First-principles data

r2SCAN+rVV10 gives SrHfZn3 in R-3m a net magnetic moment of 0.0 μB/atom.
r2SCAN predicts that Ag2AlBSe4 in I-4, tetragonal has a net magnetic moment of 0.0 μB/atom.
r2SCAN+rVV10 gives Sr3Sn2Se5 in P1, triclinic a net magnetic moment of 0.0 μB/atom.
r2SCAN predicts that Ba7(BO3)3(PO4)Te in P63mc, hexagonal has a net magnetic moment of 0.0 μB/atom.
r2SCAN predicts that Ba5Ag6C32 in P2/m, monoclinic has a net magnetic moment of 0.0 μB/atom.
r2SCAN+rVV10 gives CdPdIn2Te4 in I-42m a net magnetic moment of 0.0 μB/atom.
r2SCAN gives SrHf7O15 in P-1, triclinic a net magnetic moment of 0.0 μB/atom.
r2SCAN+rVV10 predicts that CsLuO2 in R-3m has a net magnetic moment of 0.0 μB/atom.
r2SCAN+rVV10 gives K4LiIrSn9 in I4mm, tetragonal a net magnetic moment of 0.0 μB/atom.
r2SCAN gives AgRu2O4 in Pnma, orthorhombic a net magnetic moment of 0.0 μB/atom.
r2SCANh gives WSi2N4 in P-6m2, hexagonal a net magnetic moment of 0.0 μB/atom.
r2SCAN+rVV10 predicts that Cs2MnSe2 in P2/m, monoclinic has a net magnetic moment of 0.0 μB/atom.